Simulation summary

Formula; Space group; Method; Result; expt.
NbS2Cl2; C2/m; r2SCAN+D4; "density 3.44 g/cm³; energy above competing phases -49 meV/atom"; density = 3.45 g/cm³ (monoclinic, X-ray density)
Nb2WMo2O14; Cm; r2SCAN+rVV10; "density 5.20 g/cm³; energy above competing phases 27 meV/atom; cohesive energy 6.31 eV/atom"; -
Ca3Zn2Ge3; Cmcm, orthorhombic; r2SCAN; "density 4.53 g/cm³; energy above competing phases 49 meV/atom; cohesive energy 3.21 eV/atom; states at Fermi level 0.08 per eV per atom"; -
BP; P63mc; r2SCAN; "density 2.97 g/cm³; energy above competing phases -291 meV/atom; cohesive energy 5.27 eV/atom"; BP (F-43m): density = 2.9 g/cm³, cohesive energy = 229 kcal/mol (four-coordinate structure)
Mo9HgB9; Imma, orthorhombic; r2SCAN; "density 9.26 g/cm³; energy above competing phases 41 meV/atom; cohesive energy 6.08 eV/atom; states at Fermi level 0.30 per eV per atom"; -
CsIr4Al3Ge; P4/nmm, tetragonal; r2SCAN+rVV10; "density 10.94 g/cm³; energy above competing phases 11 meV/atom; cohesive energy 5.93 eV/atom; states at Fermi level 0.21 per eV per atom"; -
Sr5Ta4O15; P-3m1, trigonal; r2SCAN+rVV10; "density 7.35 g/cm³; energy above competing phases 14 meV/atom; cohesive energy 6.95 eV/atom"; -
GdSiS3; R-3; r2SCAN; "density 3.70 g/cm³; energy above competing phases 97 meV/atom; cohesive energy 4.95 eV/atom"; -